Formula; Symmetry; System; Theory; Result
MgMn2SnO6; R3; -; HISS; "computed E_LUMO − E_HOMO 1.784 eV; largest on-site spin moment 4.291 μ_B"
lithium permanganate; Cmcm; Cr_Mn, 25% Cr; r²SCAN+rVV10; computed E_LUMO − E_HOMO 0.534 eV
RbBr2Cl; P-1; Se_Br (4-fold site), 1 in 12; HSE06 hybrid DFT; "computed E_LUMO − E_HOMO 1.782 eV; M_tot per cell 1 μ_B; largest on-site spin moment 0.461 μ_B"
MnCoO4; C2/m; Tc_Mn, 1 in 6; r²SCAN+D3(BJ); computed E_LUMO − E_HOMO 0.091 eV
Mg2Si; Fm-3m; Ru substituting for Mg, 1 in 32; r2SCAN meta-GGA; computed E_LUMO − E_HOMO 0.000 eV
trigonal elemental selenium; -; Ge_Se, 3.7% Ge; rVV10; computed E_LUMO − E_HOMO 0.000 eV
Cu2CdGeSe4; Pc; -; HSE06 hybrid DFT; computed E_LUMO − E_HOMO 1.034 eV
SrPb3Ti4O12; Amm2; v_O^{0} (site 3 of 5), 40-atom cell; r²SCAN0; computed E_LUMO − E_HOMO 2.031 eV
In2Ga3Al2P7; R3m; Ge_Al (site 1 of 2), 25% Ge; r2SCAN meta-GGA; computed E_LUMO − E_HOMO 0.000 eV
K2MgC2O6; R-3m; neutral H interstitial, 33-atom cell; HSE06 hybrid DFT; "computed E_LUMO − E_HOMO 2.991 eV; M_tot per cell 1 μ_B"
AgCrTiS4; I212121; Sb_Ti, 1 in 4; GGA-PBEsol; computed E_LUMO − E_HOMO 0.000 eV
In8TeS2Se5; P3m1; P_S (site 1 of 2), 1 in 6; rVV10; computed E_LUMO − E_HOMO 0.000 eV